Compound, Space group, System, Theory, Remark, Result
"Si0.5Ge0.5(100)-(2×1), with one H on each dimer atom", -, "O atom (in C4H9O; bonded to C, and to Si of the surface) of reacted butanal (turned into C4H9O (with H from the slab, on Si)), coverage 0.82 per nm²", r²SCAN ΔSCF on r²SCAN+rVV10 geometries, not checked against measurements; one random arrangement of the alloy; other products may be lower, core-level O 1s binding-energy shift (relative to O bonded to C in gaseous butanal) -1.99 eV; initial-state part of the O 1s shift (relative to O bonded to C in gaseous butanal) 0.41 eV; final-state (screening) part of the O 1s shift (relative to O bonded to C in gaseous butanal) -2.40 eV
SiO2 on Si0.75Ge0.25(001) strained to Si, -, "O atom (bonded to 2 Si at 1.60 to 1.64 Å with an angle of 146°; 3.2 Å from the defect's centre; 0.8 Å into the amorphous SiO2 from the interface) at a Si dangling bond (backed by two Si and one Ge, a model of the Pb1 centre) (charge -1; 0.7 Å into the Si0.75Ge0.25 from the interface) in a stack", r²SCAN ΔSCF on HSE06 geometries, atoms' shifts narrowly missed their lab check; one small model of the interface; the alloy is an ordered stand-in, "O 1s BE shift (reference: mean peak position inside the amorphous SiO₂, defect absent) -1.35 eV"
ordered Hf₀.₅Zr₀.₅O₂, No. 7, "silicon replacing hafnium, polar orthorhombic phase, Hf and Zr in alternate (001) planes, charge 0, atom: O with 1 Si at 1.71 Å, 2 Zr at 2.17 to 2.37 Å and 1 Hf at 2.22 Å, 1.7 Å from the defect", PBEsol ΔSCF on r²SCAN geometries, such values missed their lab check, O 1s core-level shift relative to the same site in the perfect crystal 1.55 eV; ΔEB(O 1s) relative to the perfect-crystal O site average 1.33 eV
amorphous InGa₃Zn₂O₈ capped with amorphous HfO₂, -, O atom (bonded to 1 Zn at 1.99 Å and 2 Hf at 1.99 to 2.14 Å; at the interface) in a stack, PBEsol ΔSCF on HSE06 geometries, atoms' shifts narrowly missed their lab check; one small model of the interface, "O 1s core-level shift with respect to the mean binding energy in the a-InGa₃Zn₂O₈ interior -0.77 eV; O 1s XPS shift (initial-state part, referenced to the average peak position inside the amorphous InGa₃Zn₂O₈ film) -0.72 eV; final-state (relaxation) component of the O 1s chemical shift referenced to the mean peak position inside the amorphous InGa₃Zn₂O₈ -0.05 eV"
amorphous HfO2 and amorphous SiO2 between TiN(001) electrodes with 1.7 more O per nm², -, "O atom (bonded to 1 H at 0.99 Å, 1 Si at 1.67 Å and 1 Ti at 2.19 Å; bonded to the added H; 2.1 Å into the amorphous SiO2 from the electrode's outer plane) at interstitial H (2.3 Å into the amorphous SiO2 from the electrode's outer plane) in a stack", LAK ΔSCF on r²SCAN geometries, atoms' shifts narrowly missed their lab check; one small model of the interface; the shift's zero is unsure by a few tenths of an eV; includes this model's interface dipole, O 1s core-level shift relative to the mean binding energy 3 to 5.5 Å from the metal in defect-free amorphous HfO₂ 2.01 eV
c-silicon, -, "antimony–oxygen defect pair (Sb_Si–Oᵢ), charge +1, atom: O with 2 Si at 1.60 to 1.62 Å, part of the defect", r²SCAN ΔSCF, such values missed their lab check; one k-point can split like atoms by about 0.3 eV, O 1s XPS chemical shift vs. interstitial O (q = 0) 0.44 eV; initial-state contribution to the O 1s core-level shift relative to interstitial O in charge state 0 0.44 eV; core-hole screening contribution to the O 1s binding-energy shift with respect to the oxygen interstitial with charge 0 0.00 eV
alpha-alumina, -, "beryllium replacing aluminum, charge -1, atom: O with 3 Al at 1.78 to 1.87 Å, 2.5 Å from the defect", HSE06 ΔSCF on r²SCAN geometries, such values missed their lab check, O 1s core-level binding energy shift from the defect-free crystal -1.29 eV
amorphous HfO₂ capped with amorphous La₂O₃, -, O atom (bonded to 2 Hf at 2.05 to 2.09 Å and 2 La at 2.47 to 3.07 Å; 0.4 Å into the amorphous HfO2 from the interface) in a stack, PBEsol ΔSCF on HSE06 geometries, atoms' shifts narrowly missed their lab check; one small model of the interface; includes this model's interface dipole, "O 1s core-level shift with respect to the mean binding energy in the a-La₂O₃ interior 0.93 eV; O 1s XPS shift (initial-state part, referenced to the average peak position inside the amorphous La₂O₃ film) 0.68 eV; final-state (relaxation) component of the O 1s chemical shift referenced to the mean peak position inside the amorphous La₂O₃ 0.25 eV"
"InGaZnO₄ (amorphous, quench rate = 270 K/ps)", -, "O atom (neighbours Ga at 1.84 Å (which has 4 O), Zn at 1.99 Å (4 O), Zn at 2.04 Å (4 O); 1.84 Å from the defect) at an O vacancy holding one H (charge +1; as H on metal; the missing O was bonded to 1 In and 2 Zn; nearest metals Zn at 1.8 Å, In at 2.2 Å, Zn at 2.3 Å, In at 2.8 Å and Ga at 3.1 Å)", LAK ΔSCF on r²SCAN geometries, "not checked against measurements; a learned potential made the glass; includes a lasting rearrangement of the glass; without the cell's charged background, about 0.2 eV higher per unit of positive charge", O 1s XPS binding energy shift vs. the mean over O atoms in the defect-free film 0.04 eV
bare RuAl(110), -, "O atom (bonded to C, and to Al of the surface; accepting an H bond from O) of intact adsorbed acetylacetone (enol), coverage 1.00 per nm²", PBEsol ΔSCF on r²SCAN+rVV10 geometries, not checked against measurements, "core-level O 1s binding-energy shift (relative to O bonded to C in gaseous Hacac, after adding the adsorbate-free surface's work function) -1.44 eV"
amorphous Ga₂O₃ (a-Ga₂O₃), -, "O atom (neighbours Ga at 1.87 Å (which has 4 O), Ga at 1.89 Å (5 O), Ga at 2.07 Å (6 O), Ga at 2.32 Å (5 O)), sample 4, generated by quenching, no defect introduced", r²SCAN ΔSCF, not checked against measurements; a learned potential made the glass, O 1s XPS binding energy shift vs. the mean over O atoms in the defect-free film -0.02 eV
(-111)-oriented monoclinic HfO₂ after surface hydroxylation (2.3 × 10¹⁴ terminal and 2.3 × 10¹⁴ bridging OH groups/cm²), -, "O atom (in C9H24HfN3O3; bonded to H and O; donating an H bond to O) of the adsorbed product of the step O-Hf(NEtMe)3* + O3 → O-Hf(NEtMe)2(NMeCHMe-OOOH)* (earlier: Hf(NEtMe)4 binds at O-H and loses NEtMe as HNEtMe), 0.76 nm⁻² coverage", r²SCAN ΔSCF on r²SCAN+rVV10 geometries, "not checked against measurements; the product may have lower forms; less sure, as electrons probably drifted into a level that the hole pulls down", O 1s XPS chemical shift referenced to the O-bonded O atom of gas-phase O₃ -2.71 eV; ΔBE_final-state(O 1s) relative to O bonded to O in O₃(g) -2.18 eV
TiN(001)/m-HfO₂(010)/TiN(001) stack with 3.7 extra O atoms per nm², -, O atom (bonded to 1 Ti at 1.98 Å and 2 Hf at 2.05 to 2.20 Å; 2.0 Å into the monoclinic HfO2(010) from the electrode's outer plane) in a stack, PBEsol ΔSCF on r²SCAN geometries, atoms' shifts narrowly missed their lab check; one small model of the interface; the shift's zero is unsure by a few tenths of an eV, "O 1s binding energy shift relative to the average in monoclinic HfO₂(010) at 3 to 5.5 Å from the metal -0.47 eV; initial-state contribution to the O 1s core-level shift relative to the mean line position 3 to 5.5 Å from the metal in monoclinic HfO₂(010) 0.02 eV; ΔBE_final-state(O 1s) (reference: mean line in m-HfO₂(010), 3–5.5 Å from the metal) -0.49 eV"
Si₀.₇₅Ge₀.₂₅(001) channel strained to Si with HfO₂/SiO₂ as gate dielectric, -, O atom (bonded to 2 Si at 1.61 to 1.69 Å with an angle of 157°; 1.7 Å from the defect's centre; 0.1 Å into the amorphous SiO2 from the Si0.75Ge0.25/SiO2 interface at the channel's lower face) at a Si dangling bond (backed by two Ge and one O) (charge -1; at the Si0.75Ge0.25/SiO2 interface at the channel's lower face) in a stack, PBEsol ΔSCF on HSE06 geometries, atoms' shifts narrowly missed their lab check; one small model of the interface; the alloy is an ordered stand-in, "O 1s binding energy shift with respect to the same atom without the defect -0.87 eV; O 1s core-level shift in the initial-state approximation, with respect to the same atom in the absence of the defect -0.67 eV; final-state relaxation contribution to the O 1s BE shift vs. the same atom with no defect -0.20 eV"
amorphous phase of In-Ga-Zn-O with 1:3:6 cation stoichiometry, -, "O atom (neighbours Ga at 1.87 Å (which has 4 O), Zn at 1.97 Å (4 O), Zn at 1.97 Å (4 O), Zn at 2.25 Å (5 O)), sample 2, generated by quenching, no defect introduced", LAK ΔSCF on r²SCAN geometries, not checked against measurements; a learned potential made the glass, O 1s XPS binding energy shift vs. the mean over O atoms in the defect-free film -0.24 eV
α-cristobalite SiO2(101) with 2.4 OSiMe3 and 2.4 OH per nm², -, "O atom (in OH; bonded to H, and to C of the surface; accepting an H bond from O, donating an H bond to O) of reacted H2O2 (split into CH4O (with CH3 from the slab, with no bond to the surface) and OH (on Si)), coverage 0.61 per nm²", r²SCAN ΔSCF on r²SCAN+rVV10 geometries, not checked against measurements; one of several forms of this termination; other products may be lower, O 1s core-level shift with respect to O bound to H and another O in gaseous H₂O₂ -3.28 eV; initial-state part of the O 1s shift (relative to O bonded to H and O in gaseous H2O2) -1.78 eV; final-state (screening) part of the O 1s shift (relative to O bonded to H and O in gaseous H2O2) -1.50 eV
anatase titanium dioxide, -, "magnesium replacing titanium, charge -2, atom: O with 2 Ti at 1.86 to 1.87 Å and 1 Mg at 2.10 Å, 2.1 Å from the defect", HSE06 ΔSCF on r²SCAN geometries, such values missed their lab check, O 1s core-level binding energy shift from the defect-free crystal -0.51 eV
amorphous In-Ga-Zn oxide (In:Ga:Zn = 1:2:1), -, "O atom (neighbours Zn at 1.98 Å (which has 5 O), Ga at 2.01 Å (5 O), In at 2.18 Å (5 O), In at 2.25 Å (5 O); 2.79 Å from the defect) at an O vacancy (charge +2; the missing O was bonded to 3 In; nearest metals In at 2.3 Å, In at 2.5 Å, In at 2.7 Å, Ga at 3.3 Å and Ga at 3.9 Å)", HSE06 ΔSCF on r²SCAN geometries, "not checked against measurements; a learned potential made the glass; without the cell's charged background, about 0.2 eV higher per unit of positive charge", O 1s XPS binding energy shift vs. the mean over O atoms in the defect-free film 0.26 eV
a-InGaO (In:Ga = 1:1), -, "O atom (neighbours In at 2.08 Å (which has 5 O), In at 2.14 Å (6 O), In at 2.18 Å (6 O)), sample 1, generated by quenching, no defect introduced", r²SCAN ΔSCF, not checked against measurements; a learned potential made the glass, O 1s XPS binding energy shift vs. the mean over O atoms in the defect-free film -0.88 eV
amorphous phase of In-Ga-Zn-O with 1:1:4 cation stoichiometry, -, "O atom (neighbours Ga at 1.83 Å (which has 3 O), Zn at 1.90 Å (4 O), Zn at 2.02 Å (5 O); 2.44 Å from the defect) at an O vacancy holding one H (charge -1; as H on metal; the missing O was bonded to 2 Ga and 1 Zn; nearest metals Ga at 1.8 Å, Zn at 1.9 Å, Ga at 2.7 Å, Ga at 3.1 Å and Ga at 3.4 Å)", HSE06 ΔSCF on r²SCAN geometries, "not checked against measurements; a learned potential made the glass; it may ionize in a larger cell; metals trap two of the electrons, and in HSE06 such forms are almost never as stable as charge +1; without the cell's charged background, about 0.2 eV higher per unit of positive charge", O 1s XPS binding energy shift vs. the mean over O atoms in the defect-free film -1.07 eV
SiO₂ on (001)-oriented Si, -, O atom (bonded to 2 Si at 1.63 to 1.65 Å with an angle of 136°; 2.8 Å from the defect's centre; 1.9 Å into the amorphous SiO2 from the interface) at a Si dangling bond (backed by three O) with added SH (charge 0; 3.3 Å into the amorphous SiO2 from the interface) in a stack, PBEsol ΔSCF on HSE06 geometries, atoms' shifts narrowly missed their lab check; one small model of the interface, "O 1s binding energy shift with respect to the same atom without the defect 0.18 eV; O 1s core-level shift in the initial-state approximation, with respect to the same atom in the absence of the defect 0.23 eV; final-state relaxation contribution to the O 1s BE shift vs. the same atom with no defect -0.05 eV"
Al2O3 on Al0.25Ga0.75N(0001), -, O atom (bonded to 3 Al at 1.76 to 1.86 Å; 3.2 Å from the defect's centre; 5.2 Å into the amorphous Al2O3 from the interface at the Ga face (0001) of Al0.25Ga0.75N) at an O vacancy (charge +2; 3.9 Å into the amorphous Al2O3 from the interface at the N face (000-1) of Al0.25Ga0.75N) in a stack, HSE06 ΔSCF, atoms' shifts narrowly missed their lab check; one small model of the interface; the glass has partly ordered; includes a wider rearrangement of the stack; atoms move off their sites, "O 1s BE shift (reference: mean peak position inside the amorphous Al₂O₃, defect absent) 1.18 eV"
amorphous InGa₃Zn₂O₈ capped with amorphous Al₂O₃, -, O atom (bonded to 2 Al at 1.76 to 1.91 Å and 1 In at 2.11 Å; 0.9 Å into the amorphous Al2O3 from the interface) in a stack, HSE06 ΔSCF, atoms' shifts narrowly missed their lab check; one small model of the interface; includes this model's interface dipole, O 1s core-level shift with respect to the mean binding energy in the a-InGa₃Zn₂O₈ interior -0.21 eV
cubic Y2O3, Ia-3, "Si on Y's site, charge -1, on the Y site with 6 O at 2.25 to 2.33 Å, atom: O with 1 Si at 1.70 Å and 3 Y at 2.40 to 2.47 Å, 1.7 Å from the defect", r²SCAN ΔSCF, such values missed their lab check, O 1s core-level binding energy shift from the defect-free crystal 0.72 eV; initial-state O 1s binding-energy shift with respect to the pristine crystal 0.56 eV; final-state contribution to the O 1s core-level shift relative to the perfect crystal 0.16 eV